DFT results

compound & case & theory & remark & result \\
\hline
O vacancy near the SiO$_{2}$ interface on the polar faces of 4H-SiC (model 3) & depth 2.7 Å from interface 1 into amorphous SiO$_{2}$, 4H-SiC Si face (0001), site bonded to 2 Si & HSE & one site in one model & net spin moment (charge state 0) 0.00 μB; shortest distance across the vacancy, Si-Si (charge state 0) 2.37 Å \\
substitutional Ga on the As site near the interface of HfO$_{2}$ on GaAs(110) & IF 1, upper (110) GaAs face against HfO$_{2}$, depth 7.3 Å in GaAs, NN: 4 Ga & HSE & one site in one model & net spin moment (charge state +2) 0.00 μB; length of the Ga atom's shortest bond, to Ga (charge state +2) 2.428 Å; intrinsic atomic orbital (IAO) charge of the Ga atom (charge state +2) 0.15 e \\